Simulation summary

A (1 1 0) slab of lanthanum aluminum germanide (I4_1md) (6.2 Å thick) was studied in MACE-MPA-0 (machine-learned potential), where its surface energy per unit area equals 0.88 J/m^2. the cobalt germanide Co3Ge2 (P-6m2) was studied in DFT-PBEsol, where its total magnetic moment per atom equals 0.37 μ_B/atom. A (1 1 0) slab of AgCd intermetallic (Pm-3m) (9.4 Å thick) was studied in PW91 (remark: doubtful), where its density of states within about 0.2 eV of the Fermi energy equals 0.307 states/eV per atom. Within LAK, tungsten substituting for tantalum (W_{Ta}) in TaCd3 intermetallic (P4/mmm) (doped at 1 in 8, biaxially strained by +0.5% in the (001) plane) is found to have a density of states within about 0.4 eV of the Fermi energy of 0.376 states/eV per atom. A (1 0 1) slab of barium manganese phosphide BaMn2P2 (I4/mmm) (10.8 Å thick) was studied in DFT-PBEsol, where its WF equals 3.96 eV. The (110) surface of MgHf2N3I (P4/mmm) (11.2 Å film) was studied in DFT-PBEsol, where its density of states within about 0.2 eV of the Fermi energy equals 0.299 states/eV per atom. Fe3Co3PdPt2Ni3 (Pm) was studied in WC (remark: doubtful: it includes the strain energy of another functional's geometry), where its formation energy equals -0.03 eV atom⁻¹. Nb substituting for Ta in TaMoS2Se2 (P3m1) (1 in 4) was studied in DFT (LDA) (remark: doubtful: it includes the strain energy of another functional's geometry), where its substitutional energy equals -0.19 eV. Within DFT-PBEsol, germanium substituting for antimony (Ge_{Sb}) in GaAlPSb (R3m) (25% Ge doping) is found to have an a-axis length of 4.020 angstrom, a cell parameter along the c axis of 20.29 angstrom, a ⟨dNN⟩ (dopant site, 4-fold coordination) of 2.441 angstrom and a per-atom volume change ΔV/V0 of -3.636 %. A free-standing 2D crystal of chromium sulfide bromide (Pmmn) (thickness of 2 layers) was studied in DFT (LDA), where its electron affinity equals 5.54 eV. Mn3Fe5 intermetallic (Im-3m) was studied in DFT-PBE, where its density of states within about 0.4 eV of the Fermi energy equals 1.221 states/eV per atom, its electron spin polarization in an energy window around EF equals 51.57 % and its largest atomic spin magnetic moment equals 2.047 Bohr magnetons. Al4AsP3 (P-43m) was studied in DFT-PBEsol, where its electron effective mass m* equals 0.29 m_0. the lutetium scandium nickel antimonide LuScNi2Sb2 (R3m) was studied in DFT-PBEsol (remark: doubtful: the gap is so narrow that the bands may be inverted), where its harmonic mean of the directional hole effective masses equals 0.297 m_0. LuFeGaO4 (Cm) was studied in AM05, where its total magnetic moment per atom equals 0.58 μ_B/atom. SnGe2O6 (C2) was studied in DFT-PBEsol, where its a-axis length equals 9.111 angstrom, its b-axis length equals 4.940 angstrom, its cell parameter along the c axis equals 5.872 angstrom, its theoretical density equals 4.524 g/cm^3 and its β (conventional cell) equals 90.09 deg. Within DFT-PBE, a (1 1 0) slab of Na2ClF (P4/mmm) (10.6 Å thick) is found to have an electron affinity of 1.73 eV. Within DFT-r2SCAN, a (0 1 0) slab of PtPdGeSi (Pmc2_1) (12.3 Å thick) is found to have a density of states within about 0.2 eV of the Fermi energy of 0.441 states/eV per atom. GeSi2N4 (P2_1/m) was studied in PBE0@PBE, where its calculated E_gap equals 5.73 eV. A (11-20) slab of In2PAs (R3m) (6.4 Å thick) was studied in PBE+D4, where its calculated min. direct gap equals 0.919 eV. The (11-20) surface of hexagonal WO3 (P6/mmm) (8.6 Å film) was studied in DFT-PBEsol, where its average nearest-neighbor distance equals 1.910 angstrom, its film thickness measured between the outermost atomic centers equals 6.902 angstrom and its minimum interatomic distance equals 1.845 angstrom. Within RPBE+D3, Al2SbAs (P-4m2) is found to have a modulus of rigidity (Hill average) of 34.31 GPa, an aggregate Young's modulus Y (VRH) of 86.58 GPa, an alloy formation enthalpy from the F-43m parent compounds AlAs and AlSb of 32.87 meV per atom, a Poisson's ratio (Voigt–Reuss–Hill average) of 0.262, an aggregate compressional wave velocity VP of 5.185 km s⁻¹ and a polycrystalline transverse sound velocity of 2.946 km s⁻¹. A (1 1 0) slab of FePtNi2 intermetallic (Pmmm) (6.4 Å thick) was studied in DFT-r2SCAN, where its total magnetic moment per atom equals 1.26 μ_B/atom. Antimony substituting for tin (Sb_{Sn}) in HfSnS2Se2 (C2) (substituted fraction x = 1/5) was studied in DFT-PBE, where its total spin magnetic moment of the cell equals 0.992 Bohr magnetons and its largest atomic spin magnetic moment equals 0.109 Bohr magnetons. Within GFN1-xTB (tight binding), AlGa3PAs2Sb (Cm) is found to have a modulus of rigidity (Hill average) of 26.90 GPa, an aggregate Young's modulus Y (VRH) of 70.39 GPa, a highest phonon frequency at q = 0 for the cell used in the calculation of 361.1 cm-1, an alloy formation enthalpy from the P-42m parent compounds Ga4PAs2Sb and Al4PAs2Sb of -26.11 meV per atom, a Poisson's ratio (Voigt–Reuss–Hill average) of 0.308 and a calculated Vickers hardness (empirical relation) of 4.062 GPa.